Calculated properties

Crystal & Symmetry & Functional & Remark & ΔEf [eV atom⁻¹] \\
\hline
Ag3Zn3Sn2 & Pmm2, #25 & DFT (PBE) & - & 0.05 \\
MgAgAs-type LuAuSn & - & r2SCAN meta-GGA & - & -0.89 \\
Pb3HfTi2O9 & Cmmm, #65 & r²SCAN+rVV10 & doubtful: it includes the strain energy of another functional's geometry & -2.73 \\
Ba2TiRuO6 & Fm-3m, #225 & DFT (PBE) & - & -2.44 \\
L21 CrMn2Al & - & MACE-MPA-0 (machine-learned potential) & - & -0.21 \\
Ni3Cu5 & Cm, #8 & DFT (PBEsol) & - & 0.02 \\
In5Ga2P4As3 & R3m, #160 & r2SCAN meta-GGA & doubtful: it includes the strain energy of another functional's geometry & -0.36 \\
AlSn2VO8 & I-4, #82 & r2SCAN meta-GGA & doubtful: it includes the strain energy of another functional's geometry & -2.22 \\